Ca$_2$Mo$_2$Si$_2$C [C2/m]
functional: r2SCAN
partial DOS of Ca 3d states at E$_F$ per eV and Ca atom: 0.28
partial DOS of Mo 4d states at E$_F$ per eV and Mo atom: 0.80
partial DOS of Si 3p states at E$_F$ per eV and Si atom: 0.19
partial DOS of C 2p states at E$_F$ per eV and C atom: 0.14

Cs$_2$TlYBr$_6$ (cesium thallium yttrium bromide) [P2$_1$/c]
functional: r²SCAN+rVV10
hole mass 7° off the a-axis: 1.1 m_0
hole effective mass at 7° from the normal to the ab plane: 1.4 m_0
b-axis hole mass m$_h$,b: 2.1 m_0